First-principles data

Compound; Symmetry; Case; Method; Computed band-gap energy [eV]
Cs₃CuF₆; P1̄, no. 2; pressure: 2 GPa; PBEsol+DMFT; 4.1